{"formula": "SnGeO4", "sg": "#119", "xc": "OFR2", "V/N [Å³ per atom]": 12}
{"formula": "HfV2NiSi4", "sg": "#6", "xc": "DFT-r2SCAN", "calculated bandgap [eV]": 0.0}
{"formula": "C3H6NSb", "sg": "#15", "case": "under 1 GPa pressure", "xc": "BEEF-vdW", "calculated bandgap [eV]": 3.6}
{"formula": "Nb5Co2", "sg": "#139", "xc": "DFT-HSE06", "density of electronic states g(E) within roughly 0.2 eV on either side of the Fermi level [states/eV per atom]": 0.914}
{"formula": "Rb3KIn4P4H4", "sg": "#160", "xc": "DFT-r2SCAN", "formation energy per atom [eV atom⁻¹]": -0.4}
{"formula": "MgY2GaO", "sg": "#123", "xc": "DFT-HSE06", "density of electronic states g(E) within roughly 0.2 eV on either side of the Fermi level [states/eV per atom]": 0.518}
{"formula": "La4AgAuSi4", "sg": "#8", "xc": "AM05", "calculated bandgap [eV]": 0.0}
{"formula": "MnNi12Ag3", "sg": "P4/mmm", "xc": "PET-OMat-S (machine-learned potential)", "G_H [GPa]": 69.60, "polycrystalline Young's modulus (Hill) [GPa]": 183.0, "elastic modulus C11 [GPa]": 218.2, "elastic modulus C12 [GPa]": 140.0, "elastic modulus C13 [GPa]": 136.5, "elastic modulus C33 [GPa]": 217.6}